Relaxed structures from a DFT study of an adlayer of SiCl on Si/Ti-terminated Ti5Si3(0001)

They can include metastable forms and reference structures, such as a clean host or a free molecule. Learned potentials proposed many of the starting structures, and made any amorphous part.

A slab (ClSi37Ti54, net moment 2.2 μB), relaxed in rev-vdW-DF2 with the first 48 atoms held:
92
Lattice="12.894 0 0 -6.447 11.1665 0 0 0 25" pbc="T T F"
Si 6.447 0.807 6
Si 2.525 1.458 6
Si 10.369 1.458 6
Ti 0 1.858 6
Ti 4.838 2.793 6
Ti 8.056 2.793 6
Si 0 4.529 6
Si 3.922 5.18 6
Si 8.972 5.18 6
Ti 6.447 5.58 6
Ti -1.609 6.515 6
Ti 1.609 6.515 6
Si 6.447 8.251 6
Si -2.525 8.902 6
Si 2.525 8.902 6
Ti 0 9.303 6
Ti -4.838 10.237 6
Ti 4.838 10.237 6
Ti 4.298 0 7.276
Ti 8.596 0 7.276
Ti -2.149 3.722 7.276
Ti 2.149 3.722 7.276
Ti -4.298 7.444 7.276
Ti 4.298 7.444 7.276
Ti 1.609 0.929 8.552
Ti 11.285 0.929 8.552
Ti 6.447 1.864 8.552
Si 3.922 2.264 8.552
Si 8.972 2.264 8.552
Si 0 2.915 8.552
Ti 4.838 4.651 8.552
Ti 8.056 4.651 8.552
Ti 0 5.586 8.552
Si -2.525 5.987 8.552
Si 2.525 5.987 8.552
Si 6.447 6.637 8.552
Ti -1.609 8.373 8.552
Ti 1.609 8.373 8.552
Ti 6.447 9.308 8.552
Si -3.922 9.709 8.552
Si 3.922 9.709 8.552
Si 0 10.36 8.552
Ti 4.298 0 9.829
Ti 8.596 0 9.829
Ti -2.149 3.722 9.829
Ti 2.149 3.722 9.829
Ti -4.298 7.444 9.829
Ti 4.298 7.444 9.829
Ti 0 1.828 11.017
Ti -4.869 10.252 11.042
Ti 4.87 10.253 11.043
Si 6.447 0.78 11.082
Si 2.553 1.472 11.11
Si 10.34 1.473 11.11
Ti 4.864 2.808 11.082
Ti 8.029 2.809 11.08
Si 0 4.483 11.118
Si 3.9 5.192 11.076
Si 8.993 5.191 11.075
Ti 6.447 5.535 11.067
Ti -1.584 6.531 11.091
Ti 1.583 6.531 11.091
Si 6.447 8.211 11.15
Si -2.567 8.928 11.124
Si 2.566 8.928 11.124
Ti 0 9.269 11.084
Ti 4.329 0.025 12.536
Ti 8.565 0.025 12.536
Ti 2.184 3.745 12.534
Ti 10.71 3.748 12.534
Ti 4.288 7.403 12.535
Ti 8.607 7.401 12.535
Ti 1.598 0.914 13.517
Ti 11.293 0.917 13.518
Ti 6.447 1.842 13.475
Si 0 2.919 13.548
Ti 4.813 4.661 13.469
Ti 8.082 4.662 13.47
Ti 0 5.577 13.481
Ti -1.607 8.372 13.485
Ti 1.608 8.372 13.485
Si 6.447 6.575 13.647
Ti 6.449 9.277 13.626
Si -3.891 9.701 13.564
Si 3.893 9.703 13.566
Si 3.957 2.286 13.686
Si 8.937 2.287 13.683
Si -2.482 6.009 13.717
Si 2.482 6.008 13.714
Si 0 10.316 13.698
Si -0.005 0.118 15.295
Cl 6.439 9.168 16.093

A slab (ClSi37Ti54, net moment 2.6 μB), relaxed in rev-vdW-DF2 with the first 48 atoms held:
92
Lattice="12.894 0 0 -6.447 11.1665 0 0 0 25" pbc="T T F"
Si 6.447 0.807 6
Si 2.525 1.458 6
Si 10.369 1.458 6
Ti 0 1.858 6
Ti 4.838 2.793 6
Ti 8.056 2.793 6
Si 0 4.529 6
Si 3.922 5.18 6
Si 8.972 5.18 6
Ti 6.447 5.58 6
Ti -1.609 6.515 6
Ti 1.609 6.515 6
Si 6.447 8.251 6
Si -2.525 8.902 6
Si 2.525 8.902 6
Ti 0 9.303 6
Ti -4.838 10.237 6
Ti 4.838 10.237 6
Ti 4.298 0 7.276
Ti 8.596 0 7.276
Ti -2.149 3.722 7.276
Ti 2.149 3.722 7.276
Ti -4.298 7.444 7.276
Ti 4.298 7.444 7.276
Ti 1.609 0.929 8.552
Ti 11.285 0.929 8.552
Ti 6.447 1.864 8.552
Si 3.922 2.264 8.552
Si 8.972 2.264 8.552
Si 0 2.915 8.552
Ti 4.838 4.651 8.552
Ti 8.056 4.651 8.552
Ti 0 5.586 8.552
Si -2.525 5.987 8.552
Si 2.525 5.987 8.552
Si 6.447 6.637 8.552
Ti -1.609 8.373 8.552
Ti 1.609 8.373 8.552
Ti 6.447 9.308 8.552
Si -3.922 9.709 8.552
Si 3.922 9.709 8.552
Si 0 10.36 8.552
Ti 4.298 0 9.829
Ti 8.596 0 9.829
Ti -2.149 3.722 9.829
Ti 2.149 3.722 9.829
Ti -4.298 7.444 9.829
Ti 4.298 7.444 9.829
Ti 0 1.828 11.025
Ti -4.869 10.251 11.042
Si 6.447 0.771 11.09
Si 2.549 1.471 11.119
Si 10.333 1.481 11.09
Ti 4.86 2.808 11.086
Ti 8.02 2.805 11.074
Si -0.002 4.482 11.12
Si 3.889 5.201 11.094
Si 8.983 5.186 11.063
Ti 6.439 5.537 11.069
Ti -1.59 6.526 11.086
Ti 1.577 6.531 11.081
Si 6.45 8.211 11.123
Si -2.566 8.924 11.121
Si 2.564 8.925 11.107
Ti -0.001 9.265 11.087
Ti 4.884 10.263 11.075
Ti 4.316 0.019 12.539
Ti 8.596 0.001 12.539
Ti 2.172 3.724 12.539
Ti 10.691 3.759 12.526
Ti 8.601 7.384 12.524
Ti 4.306 7.461 12.551
Ti 1.449 0.837 13.472
Ti 11.255 1.007 13.502
Ti 6.422 1.839 13.472
Ti 4.796 4.638 13.472
Ti 8.078 4.65 13.462
Ti 0.002 5.616 13.466
Ti -1.596 8.364 13.476
Ti 1.631 8.384 13.482
Si -0.013 2.961 13.553
Ti 6.519 9.192 13.598
Si -3.892 9.691 13.566
Si 3.92 2.26 13.69
Si 8.911 2.284 13.674
Si -2.483 6.01 13.722
Si 2.499 6.008 13.674
Si 6.44 6.539 13.657
Si 3.966 9.756 13.662
Si 0.006 10.32 13.684
Si 5.88 11.021 15.301
Cl 6.427 9.112 16.163

A slab (Cl3Si39Ti54, net moment 1.2 μB), relaxed in rev-vdW-DF2 with the first 48 atoms held:
96
Lattice="12.894 0 0 -6.447 11.1665 0 0 0 25" pbc="T T F"
Si 6.447 0.807 6
Si 2.525 1.458 6
Si 10.369 1.458 6
Ti 0 1.858 6
Ti 4.838 2.793 6
Ti 8.056 2.793 6
Si 0 4.529 6
Si 3.922 5.18 6
Si 8.972 5.18 6
Ti 6.447 5.58 6
Ti -1.609 6.515 6
Ti 1.609 6.515 6
Si 6.447 8.251 6
Si -2.525 8.902 6
Si 2.525 8.902 6
Ti 0 9.303 6
Ti -4.838 10.237 6
Ti 4.838 10.237 6
Ti 4.298 0 7.276
Ti 8.596 0 7.276
Ti -2.149 3.722 7.276
Ti 2.149 3.722 7.276
Ti -4.298 7.444 7.276
Ti 4.298 7.444 7.276
Ti 1.609 0.929 8.552
Ti 11.285 0.929 8.552
Ti 6.447 1.864 8.552
Si 3.922 2.264 8.552
Si 8.972 2.264 8.552
Si 0 2.915 8.552
Ti 4.838 4.651 8.552
Ti 8.056 4.651 8.552
Ti 0 5.586 8.552
Si -2.525 5.987 8.552
Si 2.525 5.987 8.552
Si 6.447 6.637 8.552
Ti -1.609 8.373 8.552
Ti 1.609 8.373 8.552
Ti 6.447 9.308 8.552
Si -3.922 9.709 8.552
Si 3.922 9.709 8.552
Si 0 10.36 8.552
Ti 4.298 0 9.829
Ti 8.596 0 9.829
Ti -2.149 3.722 9.829
Ti 2.149 3.722 9.829
Ti -4.298 7.444 9.829
Ti 4.298 7.444 9.829
Ti 0 1.815 11.01
Ti 6.447 5.537 11.01
Ti 0 9.259 11.01
Si 2.555 1.474 11.122
Si 10.339 1.474 11.122
Ti 4.863 2.803 11.053
Ti 8.03 2.803 11.053
Si 3.892 5.196 11.122
Si 9.002 5.196 11.122
Ti -1.584 6.525 11.053
Ti 1.583 6.526 11.053
Si -2.555 8.919 11.122
Si 2.554 8.918 11.121
Ti -4.864 10.248 11.053
Ti 4.863 10.248 11.053
Si 6.447 0.763 11.156
Si 0 4.485 11.156
Si 6.447 8.207 11.156
Ti 4.281 0.008 12.522
Ti 8.614 0.006 12.521
Ti 2.167 3.729 12.522
Ti 10.728 3.729 12.522
Ti -4.28 7.451 12.522
Ti 4.28 7.452 12.522
Ti 1.578 0.896 13.527
Ti 11.317 0.895 13.525
Si 0 2.891 13.542
Ti 4.868 4.619 13.525
Ti 8.024 4.617 13.527
Si 6.447 6.613 13.542
Ti -1.577 8.339 13.525
Ti 1.578 8.341 13.527
Si 0 10.335 13.542
Ti 6.449 1.816 13.637
Si 3.898 2.259 13.624
Si 8.998 2.259 13.624
Ti 0 5.538 13.637
Si -2.55 5.981 13.624
Si 2.55 5.981 13.624
Ti 6.448 9.261 13.637
Si -3.896 9.703 13.624
Si 3.898 9.703 13.624
Si -0.001 0.072 15.332
Si 6.442 3.794 15.332
Si 0.001 7.516 15.332
Cl 6.446 1.693 16.109
Cl 0 5.415 16.109
Cl 6.447 9.137 16.109

A slab (Cl3Si39Ti54, net moment 1.3 μB), relaxed in rev-vdW-DF2 with the first 48 atoms held:
96
Lattice="12.894 0 0 -6.447 11.1665 0 0 0 25" pbc="T T F"
Si 6.447 0.807 6
Si 2.525 1.458 6
Si 10.369 1.458 6
Ti 0 1.858 6
Ti 4.838 2.793 6
Ti 8.056 2.793 6
Si 0 4.529 6
Si 3.922 5.18 6
Si 8.972 5.18 6
Ti 6.447 5.58 6
Ti -1.609 6.515 6
Ti 1.609 6.515 6
Si 6.447 8.251 6
Si -2.525 8.902 6
Si 2.525 8.902 6
Ti 0 9.303 6
Ti -4.838 10.237 6
Ti 4.838 10.237 6
Ti 4.298 0 7.276
Ti 8.596 0 7.276
Ti -2.149 3.722 7.276
Ti 2.149 3.722 7.276
Ti -4.298 7.444 7.276
Ti 4.298 7.444 7.276
Ti 1.609 0.929 8.552
Ti 11.285 0.929 8.552
Ti 6.447 1.864 8.552
Si 3.922 2.264 8.552
Si 8.972 2.264 8.552
Si 0 2.915 8.552
Ti 4.838 4.651 8.552
Ti 8.056 4.651 8.552
Ti 0 5.586 8.552
Si -2.525 5.987 8.552
Si 2.525 5.987 8.552
Si 6.447 6.637 8.552
Ti -1.609 8.373 8.552
Ti 1.609 8.373 8.552
Ti 6.447 9.308 8.552
Si -3.922 9.709 8.552
Si 3.922 9.709 8.552
Si 0 10.36 8.552
Ti 4.298 0 9.829
Ti 8.596 0 9.829
Ti -2.149 3.722 9.829
Ti 2.149 3.722 9.829
Ti -4.298 7.444 9.829
Ti 4.298 7.444 9.829
Ti 6.441 5.559 11.027
Ti -1.589 6.521 11.027
Ti -4.855 10.253 11.026
Si 6.449 0.76 11.128
Si 2.561 1.476 11.146
Si 10.327 1.48 11.128
Ti -0.001 1.83 11.057
Ti 4.864 2.807 11.058
Ti 7.997 2.825 11.068
Si -0.002 4.489 11.146
Si 3.887 5.202 11.148
Si 8.996 5.201 11.085
Ti 1.585 6.531 11.057
Si 6.453 8.219 11.085
Si -2.557 8.913 11.086
Si 2.564 8.927 11.127
Ti 0.001 9.235 11.068
Ti 4.895 10.272 11.069
Ti 2.148 3.721 12.533
Ti 10.698 3.723 12.513
Ti 8.595 7.443 12.494
Ti 4.322 7.487 12.513
Ti -2.124 11.127 12.513
Ti 2.149 11.165 12.561
Ti 1.428 0.859 13.479
Ti 4.988 4.529 13.48
Ti 8.041 4.719 13.488
Ti 0.03 5.777 13.48
Ti -1.661 8.327 13.488
Ti 6.513 9.285 13.489
Ti 11.206 1.089 13.618
Ti 6.348 1.716 13.618
Si 3.854 2.214 13.6
Si -0.01 3 13.599
Si -2.532 5.974 13.593
Si 2.604 5.952 13.596
Si 6.438 6.649 13.592
Ti 1.787 8.362 13.617
Si -3.907 9.709 13.59
Si 8.871 2.323 13.652
Si 4.024 9.767 13.654
Si -0.001 10.242 13.653
Si 7.056 3.52 15.312
Si -0.129 8.072 15.311
Si 5.97 10.743 15.31
Cl 11.074 1.025 16.183
Cl 6.47 1.632 16.183
Cl 1.799 8.508 16.183

A slab (Cl3Si39Ti54, net moment 1.3 μB), relaxed in rev-vdW-DF2 with the first 48 atoms held:
96
Lattice="12.894 0 0 -6.447 11.1665 0 0 0 25" pbc="T T F"
Si 6.447 0.807 6
Si 2.525 1.458 6
Si 10.369 1.458 6
Ti 0 1.858 6
Ti 4.838 2.793 6
Ti 8.056 2.793 6
Si 0 4.529 6
Si 3.922 5.18 6
Si 8.972 5.18 6
Ti 6.447 5.58 6
Ti -1.609 6.515 6
Ti 1.609 6.515 6
Si 6.447 8.251 6
Si -2.525 8.902 6
Si 2.525 8.902 6
Ti 0 9.303 6
Ti -4.838 10.237 6
Ti 4.838 10.237 6
Ti 4.298 0 7.276
Ti 8.596 0 7.276
Ti -2.149 3.722 7.276
Ti 2.149 3.722 7.276
Ti -4.298 7.444 7.276
Ti 4.298 7.444 7.276
Ti 1.609 0.929 8.552
Ti 11.285 0.929 8.552
Ti 6.447 1.864 8.552
Si 3.922 2.264 8.552
Si 8.972 2.264 8.552
Si 0 2.915 8.552
Ti 4.838 4.651 8.552
Ti 8.056 4.651 8.552
Ti 0 5.586 8.552
Si -2.525 5.987 8.552
Si 2.525 5.987 8.552
Si 6.447 6.637 8.552
Ti -1.609 8.373 8.552
Ti 1.609 8.373 8.552
Ti 6.447 9.308 8.552
Si -3.922 9.709 8.552
Si 3.922 9.709 8.552
Si 0 10.36 8.552
Ti 4.298 0 9.829
Ti 8.596 0 9.829
Ti -2.149 3.722 9.829
Ti 2.149 3.722 9.829
Ti -4.298 7.444 9.829
Ti 4.298 7.444 9.829
Ti 0.003 1.83 11.016
Ti 8.034 2.798 11.025
Ti -1.589 6.527 11.046
Ti -0.004 9.277 11.043
Si 6.45 0.766 11.149
Si 2.557 1.482 11.148
Si 10.344 1.478 11.088
Ti 4.86 2.807 11.055
Si -0.006 4.499 11.115
Si 3.882 5.205 11.13
Si 9 5.189 11.082
Ti 6.444 5.511 11.075
Ti 1.552 6.548 11.069
Si 6.448 8.206 11.124
Si -2.563 8.918 11.148
Si 2.567 8.925 11.097
Ti -4.863 10.252 11.056
Ti 4.889 10.264 11.076
Ti 4.294 0.001 12.531
Ti 8.651 -0.001 12.515
Ti -2.15 3.731 12.492
Ti 2.12 3.773 12.523
Ti 8.569 7.396 12.513
Ti 4.314 7.449 12.552
Ti 1.464 0.794 13.477
Ti 11.282 0.973 13.492
Ti 6.415 2.07 13.472
Ti 8.128 4.612 13.499
Ti -1.428 8.308 13.479
Ti 1.63 8.49 13.515
Si 3.84 2.228 13.596
Si 8.979 2.252 13.589
Si 0.002 2.886 13.563
Ti 4.65 4.635 13.625
Ti -0.076 5.499 13.587
Si -2.528 6.007 13.611
Si 2.441 6.074 13.646
Ti 6.54 9.16 13.619
Si -3.853 9.649 13.593
Si 0.017 10.463 13.582
Si 6.446 6.514 13.661
Si 3.992 9.742 13.681
Si 6.577 4.364 15.306
Si 0.662 7.283 15.324
Si 5.866 10.972 15.314
Cl 4.654 4.796 16.191
Cl 0.041 5.397 16.166
Cl 6.433 9.076 16.184

A slab (Cl3Si39Ti54, net moment 1.2 μB), relaxed in rev-vdW-DF2 with the first 48 atoms held:
96
Lattice="12.894 0 0 -6.447 11.1665 0 0 0 25" pbc="T T F"
Si 6.447 0.807 6
Si 2.525 1.458 6
Si 10.369 1.458 6
Ti 0 1.858 6
Ti 4.838 2.793 6
Ti 8.056 2.793 6
Si 0 4.529 6
Si 3.922 5.18 6
Si 8.972 5.18 6
Ti 6.447 5.58 6
Ti -1.609 6.515 6
Ti 1.609 6.515 6
Si 6.447 8.251 6
Si -2.525 8.902 6
Si 2.525 8.902 6
Ti 0 9.303 6
Ti -4.838 10.237 6
Ti 4.838 10.237 6
Ti 4.298 0 7.276
Ti 8.596 0 7.276
Ti -2.149 3.722 7.276
Ti 2.149 3.722 7.276
Ti -4.298 7.444 7.276
Ti 4.298 7.444 7.276
Ti 1.609 0.929 8.552
Ti 11.285 0.929 8.552
Ti 6.447 1.864 8.552
Si 3.922 2.264 8.552
Si 8.972 2.264 8.552
Si 0 2.915 8.552
Ti 4.838 4.651 8.552
Ti 8.056 4.651 8.552
Ti 0 5.586 8.552
Si -2.525 5.987 8.552
Si 2.525 5.987 8.552
Si 6.447 6.637 8.552
Ti -1.609 8.373 8.552
Ti 1.609 8.373 8.552
Ti 6.447 9.308 8.552
Si -3.922 9.709 8.552
Si 3.922 9.709 8.552
Si 0 10.36 8.552
Ti 4.298 0 9.829
Ti 8.596 0 9.829
Ti -2.149 3.722 9.829
Ti 2.149 3.722 9.829
Ti -4.298 7.444 9.829
Ti 4.298 7.444 9.829
Ti 4.87 2.817 11.047
Ti 6.447 5.572 11.04
Ti -1.579 6.53 11.028
Ti -4.856 10.254 11.027
Ti 4.876 10.266 11.034
Si 6.445 0.78 11.103
Si 2.573 1.48 11.11
Si 10.322 1.478 11.133
Ti 0 1.809 11.089
Ti 8.002 2.833 11.065
Si 0 4.495 11.124
Si 3.886 5.201 11.149
Si 9.017 5.208 11.111
Ti 1.587 6.535 11.056
Si 6.45 8.231 11.118
Si -2.554 8.919 11.086
Si 2.567 8.929 11.138
Ti 0.005 9.248 11.068
Ti 8.534 0.015 12.538
Ti -2.13 3.691 12.542
Ti 2.119 3.707 12.53
Ti -4.298 7.476 12.505
Ti 4.324 7.462 12.514
Ti -2.098 11.142 12.503
Ti 1.658 0.921 13.507
Ti 5.015 4.579 13.483
Ti 8.029 4.741 13.491
Ti 0.025 5.748 13.487
Ti -1.658 8.32 13.482
Ti 6.459 9.53 13.455
Ti 11.138 0.971 13.619
Ti 6.372 1.726 13.61
Si 3.917 2.269 13.586
Si 8.883 2.333 13.64
Si 2.597 5.938 13.592
Si -2.54 5.965 13.572
Si 6.453 6.728 13.608
Ti 1.747 8.334 13.595
Si -3.898 9.717 13.595
Si 3.941 9.734 13.563
Si 0.008 2.902 13.699
Si -0.012 10.236 13.677
Si 0.156 0.683 15.344
Si 7.111 3.527 15.325
Si -0.155 8.074 15.332
Cl 11.096 1.044 16.185
Cl 6.478 1.649 16.177
Cl 1.795 8.49 16.166

A slab (Cl6Si42Ti54, net moment 1.1 μB), relaxed in rev-vdW-DF2 with the first 48 atoms held:
102
Lattice="12.894 0 0 -6.447 11.1665 0 0 0 25" pbc="T T F"
Si 6.447 0.807 6
Si 2.525 1.458 6
Si 10.369 1.458 6
Ti 0 1.858 6
Ti 4.838 2.793 6
Ti 8.056 2.793 6
Si 0 4.529 6
Si 3.922 5.18 6
Si 8.972 5.18 6
Ti 6.447 5.58 6
Ti -1.609 6.515 6
Ti 1.609 6.515 6
Si 6.447 8.251 6
Si -2.525 8.902 6
Si 2.525 8.902 6
Ti 0 9.303 6
Ti -4.838 10.237 6
Ti 4.838 10.237 6
Ti 4.298 0 7.276
Ti 8.596 0 7.276
Ti -2.149 3.722 7.276
Ti 2.149 3.722 7.276
Ti -4.298 7.444 7.276
Ti 4.298 7.444 7.276
Ti 1.609 0.929 8.552
Ti 11.285 0.929 8.552
Ti 6.447 1.864 8.552
Si 3.922 2.264 8.552
Si 8.972 2.264 8.552
Si 0 2.915 8.552
Ti 4.838 4.651 8.552
Ti 8.056 4.651 8.552
Ti 0 5.586 8.552
Si -2.525 5.987 8.552
Si 2.525 5.987 8.552
Si 6.447 6.637 8.552
Ti -1.609 8.373 8.552
Ti 1.609 8.373 8.552
Ti 6.447 9.308 8.552
Si -3.922 9.709 8.552
Si 3.922 9.709 8.552
Si 0 10.36 8.552
Ti 4.298 0 9.829
Ti 8.596 0 9.829
Ti -2.149 3.722 9.829
Ti 2.149 3.722 9.829
Ti -4.298 7.444 9.829
Ti 4.298 7.444 9.829
Ti 4.858 2.813 11.047
Ti 8.018 2.826 11.043
Ti -1.563 6.52 11.007
Ti 0.006 9.282 11.04
Si 6.447 0.779 11.087
Si 2.562 1.481 11.111
Si 10.326 1.472 11.115
Ti -0.004 1.809 11.056
Ti 6.466 5.566 11.092
Ti 1.584 6.528 11.05
Si 6.439 8.237 11.102
Si -2.52 8.908 11.077
Si 2.554 8.918 11.13
Ti -4.827 10.234 11.107
Ti 4.852 10.261 11.069
Si 0.006 4.478 11.175
Si 3.899 5.207 11.175
Si 9.017 5.197 11.162
Ti -4.291 7.48 12.406
Ti 8.577 0.005 12.525
Ti 2.169 3.715 12.531
Ti 10.723 3.676 12.514
Ti 4.307 7.478 12.541
Ti -2.116 11.158 12.495
Ti 1.574 0.972 13.523
Ti 6.426 1.866 13.491
Si -2.513 5.947 13.458
Ti -1.631 8.335 13.528
Ti 1.595 8.358 13.54
Ti 6.408 9.339 13.539
Ti 11.201 0.994 13.565
Si 3.921 2.25 13.624
Si 8.902 2.274 13.613
Si -0.004 2.943 13.58
Si 2.55 5.99 13.586
Si 6.432 6.655 13.622
Si 3.9 9.729 13.637
Si -3.917 9.752 13.627
Si -0.011 10.334 13.629
Ti 4.862 4.648 13.663
Ti 8.056 4.688 13.668
Ti 0 5.608 13.665
Si 8.448 7.558 14.896
Si 12.859 0.049 15.257
Si -0.027 7.654 15.34
Si 6.449 3.277 15.46
Si -4.106 11.049 15.773
Cl -0.046 5.5 16.115
Cl 11.214 1.036 16.231
Cl 8.147 4.511 16.193
Cl 4.824 4.61 16.172
Si 7.388 9.207 16.169
Cl 3.726 0.572 17.156
Cl 6.564 8.604 17.972

A slab (Cl6Si42Ti54, net moment 1.1 μB), relaxed in rev-vdW-DF2 with the first 48 atoms held:
102
Lattice="12.894 0 0 -6.447 11.1665 0 0 0 25" pbc="T T F"
Si 6.447 0.807 6
Si 2.525 1.458 6
Si 10.369 1.458 6
Ti 0 1.858 6
Ti 4.838 2.793 6
Ti 8.056 2.793 6
Si 0 4.529 6
Si 3.922 5.18 6
Si 8.972 5.18 6
Ti 6.447 5.58 6
Ti -1.609 6.515 6
Ti 1.609 6.515 6
Si 6.447 8.251 6
Si -2.525 8.902 6
Si 2.525 8.902 6
Ti 0 9.303 6
Ti -4.838 10.237 6
Ti 4.838 10.237 6
Ti 4.298 0 7.276
Ti 8.596 0 7.276
Ti -2.149 3.722 7.276
Ti 2.149 3.722 7.276
Ti -4.298 7.444 7.276
Ti 4.298 7.444 7.276
Ti 1.609 0.929 8.552
Ti 11.285 0.929 8.552
Ti 6.447 1.864 8.552
Si 3.922 2.264 8.552
Si 8.972 2.264 8.552
Si 0 2.915 8.552
Ti 4.838 4.651 8.552
Ti 8.056 4.651 8.552
Ti 0 5.586 8.552
Si -2.525 5.987 8.552
Si 2.525 5.987 8.552
Si 6.447 6.637 8.552
Ti -1.609 8.373 8.552
Ti 1.609 8.373 8.552
Ti 6.447 9.308 8.552
Si -3.922 9.709 8.552
Si 3.922 9.709 8.552
Si 0 10.36 8.552
Ti 4.298 0 9.829
Ti 8.596 0 9.829
Ti -2.149 3.722 9.829
Ti 2.149 3.722 9.829
Ti -4.298 7.444 9.829
Ti 4.298 7.444 9.829
Ti 8.01 2.828 11.034
Ti -1.56 6.525 11.009
Ti 1.593 6.523 11.05
Ti 0.002 9.275 11.04
Si 6.447 0.778 11.135
Si 2.557 1.478 11.115
Si 10.317 1.476 11.12
Ti -0.008 1.812 11.062
Ti 4.861 2.804 11.055
Si 3.902 5.202 11.132
Ti 6.468 5.574 11.079
Si 6.437 8.242 11.098
Si -2.532 8.912 11.095
Si 2.554 8.91 11.127
Ti -4.839 10.237 11.094
Ti 4.845 10.261 11.063
Si 0.012 4.485 11.165
Si 9.019 5.199 11.156
Ti -4.312 7.469 12.419
Ti 4.327 0.009 12.514
Ti 2.165 3.716 12.528
Ti 10.752 3.689 12.497
Ti 4.315 7.462 12.541
Ti 2.128 11.146 12.518
Ti 11.207 0.976 13.547
Si 8.941 2.266 13.54
Ti 4.888 4.622 13.545
Si -2.518 5.943 13.457
Ti -1.677 8.34 13.55
Ti 1.596 8.338 13.531
Ti 6.41 9.338 13.54
Ti 1.59 0.98 13.553
Ti 6.459 1.838 13.628
Si 3.921 2.28 13.649
Si -0.001 2.937 13.595
Ti 8.061 4.625 13.638
Si 2.56 5.978 13.605
Si 3.902 9.712 13.63
Si -3.927 9.769 13.624
Si -0.016 10.311 13.612
Ti 0.002 5.617 13.669
Si 6.433 6.636 13.651
Si -4.39 7.621 14.912
Si 12.833 0.05 15.258
Si -0.045 7.674 15.332
Si 6.131 3.855 15.503
Si -4.17 11.089 15.838
Cl 6.522 1.763 16.109
Cl 8.174 4.558 16.139
Cl -0.065 5.518 16.118
Cl 11.17 1.034 16.205
Si 7.357 9.216 16.177
Cl 3.448 0.679 17.375
Cl 6.511 8.582 17.959

A slab (Cl6Si42Ti54, net moment 1.1 μB), relaxed in rev-vdW-DF2 with the first 48 atoms held:
102
Lattice="12.894 0 0 -6.447 11.1665 0 0 0 25" pbc="T T F"
Si 6.447 0.807 6
Si 2.525 1.458 6
Si 10.369 1.458 6
Ti 0 1.858 6
Ti 4.838 2.793 6
Ti 8.056 2.793 6
Si 0 4.529 6
Si 3.922 5.18 6
Si 8.972 5.18 6
Ti 6.447 5.58 6
Ti -1.609 6.515 6
Ti 1.609 6.515 6
Si 6.447 8.251 6
Si -2.525 8.902 6
Si 2.525 8.902 6
Ti 0 9.303 6
Ti -4.838 10.237 6
Ti 4.838 10.237 6
Ti 4.298 0 7.276
Ti 8.596 0 7.276
Ti -2.149 3.722 7.276
Ti 2.149 3.722 7.276
Ti -4.298 7.444 7.276
Ti 4.298 7.444 7.276
Ti 1.609 0.929 8.552
Ti 11.285 0.929 8.552
Ti 6.447 1.864 8.552
Si 3.922 2.264 8.552
Si 8.972 2.264 8.552
Si 0 2.915 8.552
Ti 4.838 4.651 8.552
Ti 8.056 4.651 8.552
Ti 0 5.586 8.552
Si -2.525 5.987 8.552
Si 2.525 5.987 8.552
Si 6.447 6.637 8.552
Ti -1.609 8.373 8.552
Ti 1.609 8.373 8.552
Ti 6.447 9.308 8.552
Si -3.922 9.709 8.552
Si 3.922 9.709 8.552
Si 0 10.36 8.552
Ti 4.298 0 9.829
Ti 8.596 0 9.829
Ti -2.149 3.722 9.829
Ti 2.149 3.722 9.829
Ti -4.298 7.444 9.829
Ti 4.298 7.444 9.829
Ti 8.01 2.828 11.033
Ti -1.561 6.524 11.009
Ti 0.003 9.275 11.039
Si 6.447 0.778 11.137
Si 2.557 1.479 11.116
Si 10.318 1.476 11.118
Ti -0.008 1.813 11.06
Ti 4.861 2.805 11.054
Si 3.901 5.203 11.132
Ti 6.467 5.574 11.078
Ti 1.591 6.524 11.051
Si 6.438 8.242 11.098
Si -2.531 8.912 11.095
Si 2.555 8.91 11.127
Ti -4.837 10.236 11.097
Ti 4.847 10.262 11.065
Si 0.011 4.486 11.164
Si 9.018 5.198 11.155
Ti -4.313 7.469 12.42
Ti 4.325 0.009 12.513
Ti 2.163 3.719 12.528
Ti 10.75 3.688 12.496
Ti 4.314 7.462 12.542
Ti 2.131 11.147 12.518
Ti 11.206 0.979 13.547
Si 8.938 2.266 13.54
Ti 4.884 4.623 13.545
Si -2.521 5.942 13.458
Ti 1.597 8.342 13.532
Ti 6.412 9.333 13.542
Ti 1.583 0.976 13.55
Ti 6.455 1.838 13.628
Si 3.917 2.28 13.645
Si -0.002 2.937 13.595
Ti 8.058 4.622 13.636
Si 2.557 5.98 13.608
Si 6.432 6.633 13.65
Ti -1.672 8.337 13.55
Si 3.903 9.713 13.633
Si -3.925 9.77 13.628
Si -0.017 10.313 13.609
Ti -0.003 5.616 13.667
Si -4.384 7.621 14.913
Si 12.83 0.044 15.257
Si -0.034 7.668 15.334
Si 6.128 3.855 15.502
Si -4.177 11.097 15.84
Cl 6.514 1.763 16.111
Cl 8.173 4.557 16.137
Cl -0.063 5.514 16.118
Cl 11.168 1.031 16.203
Si 7.363 9.213 16.178
Cl 3.41 0.729 17.379
Cl 6.523 8.584 17.963
